Computed values

r²SCAN gives GaAlO3 (R3c) a magnetic moment per atom of 0.00 μB/atom. r²SCAN predicts that PbCe2ThGe4O16 (C2) has a magnetic moment per atom of 0.00 μB/atom.